[RPBE//rev-vdW-DF2] reaction Ru(CH2CHCHCH2)(PhEt)* → Ru(PhEt)* + CH2CHCHCH2* on Ru(0001) precovered with 10.1 H per nm², 1.59 nm² cell, PhEt: ethylbenzene (remark: an adsorbate's ring lies on the surface, and has nearly left its metal; the barrier may be far too high, as the path may not begin at the reactant's lowest pose; the search may have missed a lower arrangement of the layer; the saddle is mainly another motion than the bond's breaking): ETS − EIS, with the adsorbed reactant as initial state = 1.58 eV